Calculated properties

| Compound | Space group | Theory | Net magnetic moment [μB per atom] |
|---|---|---|---|
| CsGdO2 | R-3m | r2SCAN | 0.0 |
| C16 Zr2Ni | I4/mcm | r2SCAN+rVV10 | 0.0 |
| Ca2HgSb2 | Cmc2_1 | HSE06 | 0.0 |
| Hf11Ge5O32 | P-4 | HSE06 | 0.0 |
| half-Heusler LuPdSb | F-43m | r2SCAN | 0.0 |
| Mn2Ni4AlGe | R-3m | r2SCAN | 1.1 |
| BaEuSi4 | P-3m1 | r2SCAN | 0.0 |
| Cs2Mn2O5 | I2_13 | r2SCAN+U | 0.7 |
| Ca5Pb3 | P63/mcm | r2SCAN | 0.0 |
| Mn5Si2P | I4/mcm | r2SCAN | 0.0 |
| InZrF6 | Fm-3m | r2SCAN | 0.0 |
| In3PH2Te3 | P1 | r2SCAN | 0.0 |